BeZnCd4S6 in Cm
functional: r²SCAN+SOC
mean atomic volume: 22.1 Å^3/atom

BiSb$_{3}$S$_{4}$F$_{4}$ in No. 6
functional: PET-MAD-S 1.6+D3(BJ) (machine-learned potential)
remark: doubtful: the cell and its end members may not have kept one structure
BiSF–SbSF mixing energy (Pnma endmembers as reference): 4.384 meV per atom

ZnAuNiY in No. 160
functional: PBEsol
lowest Γ-point phonon frequency excluding acoustic modes (imaginary reported as negative): 90.36 cm-1

GaNiMo in No. 107
functional: r2SCAN
remark: without LO-TO splitting
ω$_{max}$(Γ): 243 cm-1

NiCr$_{4}$AgSe$_{8}$ in No. 216
functional: HSE06
remark: doubtful
total magnetic moment per atom: 0.66 μ_B/atom

ScZn2NiB in P4/mmm
functional: r2SCAN
ρ: 6.100 g/cm3
average nearest-neighbor distance: 2.189 angstrom
lattice parameter a: 4.086 angstrom
lattice constant c: 3.998 angstrom
mean bond length between the Zn site and its 2 nearest neighbours: 2.043 angstrom

BaSb2B2O7 in R32
functional: AM05
average electron effective mass: 0.64 m0

BaCaAs2 in P-6m2, -1% uniaxial strain along [1-100]
functional: PBEsol
remark: without LO-TO splitting
ω$_{max}$(Γ): 223 cm-1